First-principles data

We ran GW (G0W0 from r2SCAN) on HgZn7S6Te2 [P3m1] (+2% biaxial strain in the (0001) plane) and found that its calculated band gap is 1.3 eV.

We ran ωB97X on Al2SSe3Tl2 [P3m1] and found that its calculated band gap is 4.1 eV.